First-principles data

compound, space group, system, method, E_surf [J m⁻²]
CuAu-I ordered InGaAs2, P-4m2, (112) surface, r2SCAN+rVV10, 0.74
MgNi2O3(O2), Cmcm, (041) surface, r2SCAN meta-GGA, 0.55
Ti2Si, I4/mcm, (211) surface, DFT (PBEsol), 2.38
Mn6ScGe6(0001) surface, P6/mmm, -, r2SCAN meta-GGA, 1.57
SnHgGeAsP(011) surface, Pm, -, r2SCAN meta-GGA, 0.57
orthorhombic lanthanum indate(001) surface, -, -, r2SCAN meta-GGA, 1.23
ordered Mg0.8Cd0.2Se(10-10) surface, P3m1, -, r2SCAN+rVV10, 0.56
PdRhLa3(10-2) surface, P2_1/c, -, r2SCAN meta-GGA, 0.71
Al2CuAsSe2(001) surface, I-4m2, -, r2SCAN+rVV10, 0.46
MgHg3S4, I-42m, (001) surface, r2SCAN meta-GGA, 0.22
Bi2CuZr6(10-10) surface, P-62m, -, r2SCAN+rVV10, 1.65
Sr6FeC2N7(010) surface, P2_12_12, -, r2SCAN meta-GGA, 0.69